Computed values

We ran PBEsol ΔSCF on r2SCAN+rVV10 geometries on a Cl atom (bonded to Ti of the surface) of the adsorbed product of the step BCl3 → BCl2* + Cl* on bare, unpassivated (100) TiN (surface coverage 0.86 nm⁻²) (remark: its lab check passed, but had no case like this; the product may have lower forms) and found that its core-level Cl 2p3/2 binding energy (from the Fermi level, calibrated to one measured line) is 197.99 eV.